First-principles data

BeGeN2 (120) (space group Pna21, orthorhombic) by r2SCAN meta-GGA -> surface energy γ 2.1 J/m²
stillwellite-type AsBBaO5 (21-30) by r2SCAN meta-GGA -> surface energy γ 0.6 J/m²
Cd2CuInS4 (010) (space group Cm, monoclinic) by r2SCAN meta-GGA -> surface energy γ 0.4 J/m²
ScO (space group Pmmn), (010) surface by r2SCAN meta-GGA -> surface energy γ 1.1 J/m²
GeTi2 (101) (space group I4/mcm, tetragonal) by r2SCAN meta-GGA -> surface energy γ 1.9 J/m²
BaGeMoO6 (010) (space group Fddd, orthorhombic) by r2SCAN meta-GGA -> surface energy γ 0.6 J/m²
Nb2O7Sr2 (010) (space group Cmc21, orthorhombic) by r2SCAN meta-GGA -> surface energy γ 0.5 J/m²
AlLu15O16Se8 (120) (space group Cm, monoclinic) by r2SCAN meta-GGA -> surface energy γ 0.7 J/m²
Ga16Ge7CS8 (space group I-4), (100) surface by r2SCAN meta-GGA -> surface energy γ 0.7 J/m²
C4Nb5Ta (100) (space group C2/m, monoclinic) by r2SCAN meta-GGA -> surface energy γ 2.2 J/m²
As3Ge2Hg2P (210) (space group C2, monoclinic) by r2SCAN+rVV10 -> surface energy γ 0.7 J/m²
Cu6GeSn (010) (space group Pmm2, orthorhombic) by r2SCAN meta-GGA -> surface energy γ 1.1 J/m²
Mg16OS7Te8 (112) (space group I-4, tetragonal) by r2SCAN meta-GGA -> surface energy γ 0.7 J/m²
AlBi2In (110) (space group P-4m2, tetragonal) by r2SCAN+rVV10 -> surface energy γ 0.6 J/m²
Ag16O48OsTa15 (10-14) (space group R-3, rhombohedral) by r2SCAN meta-GGA -> surface energy γ 1.2 J/m²
Mg2TeSe (space group I-42d), (112) surface by r2SCAN+rVV10 -> surface energy γ 0.6 J/m²
Be4Mo (110) (space group I4/mmm, tetragonal) by r2SCAN meta-GGA -> surface energy γ 2.8 J/m²
NbTa6W3 (10-2) (space group P21/m, monoclinic) by r2SCAN meta-GGA -> surface energy γ 2.8 J/m²
half-Heusler BiPdY (110) by r2SCAN meta-GGA -> surface energy γ 1.1 J/m²
Ir4Sc5Si10 (100) (space group P4/mbm, tetragonal) by r2SCAN meta-GGA -> surface energy γ 1.8 J/m²
AgPd2PtS4 (120) (space group P42/m, tetragonal) by r2SCAN meta-GGA -> surface energy γ 0.8 J/m²
Hf2Ni6Pt (010) (space group C2/m, monoclinic), treated as non-magnetic by r2SCAN meta-GGA -> surface energy γ 2.3 J/m²
Ca5Al2Si3O14 (space group P1), (10-1) surface by r2SCAN meta-GGA -> surface energy γ 1.1 J/m²
CTaV3 (103) (space group Pnma, orthorhombic) by r2SCAN meta-GGA -> surface energy γ 3.1 J/m²
Ba4HfO12Ti3 (100) (space group I4mm, tetragonal) by r2SCAN+rVV10 -> surface energy γ 1.7 J/m²
Lu2MgNi9 (space group R3m), (01-15) surface by r2SCAN meta-GGA -> surface energy γ 2.1 J/m²
antiperovskite BrNa3O (210) by r2SCAN meta-GGA -> surface energy γ 0.6 J/m²
boron subarsenide (AsB6), (02-21) facet by r2SCAN+rVV10 (remark: may be polar) -> surface energy γ 3.0 J/m²
Pt6Si5 (102) (space group P21/m, monoclinic) by RPBE (remark: perhaps lowered by a distortion) -> surface energy γ 1.2 J/m²
MgPt7 (space group Fm-3m), (110) surface by r2SCAN meta-GGA -> surface energy γ 1.9 J/m²
In4SbP3 (space group Amm2), (010) surface by r2SCAN+rVV10 -> surface energy γ 0.7 J/m²
OSc3Zn3 (111) (space group Fd-3m, cubic) by r2SCAN meta-GGA -> surface energy γ 1.5 J/m²